DFT results

low-density amorphous InGaZnO4 (5.53 g/cm³), Ga atom (bonded to 4 O; 3.85 Å from the defect) (the lower in shift of 2 such) at interstitial H (charge -1; as a hydroxyl; nearest metals Ga at 2.4 Å, Ga at 2.5 Å, Zn at 2.5 Å, Zn at 2.7 Å and In at 2.9 Å)
functional: r2SCAN
remark: not checked against measurements; a learned potential made the glass; metals trap two of the electrons, and in HSE06 such forms are almost never as stable as charge +1; includes a lasting rearrangement of the glass; without the cell's charged background, about 0.2 eV higher per unit of positive charge; with the core hole its sign may differ
initial-state contribution to the Ga 1s binding energy shift from the average over Ga atoms in the defect-free film: 0.15 eV
Ga 1s BE shift (initial state only, same atom, defective minus pristine): -0.07 eV